DFT results

When the (001) surface of Sr19In13 (P4/m) is calculated with RPBE, the RPBE E$_{ads}$(NH$_{3}$, molecular) is -0.52 eV.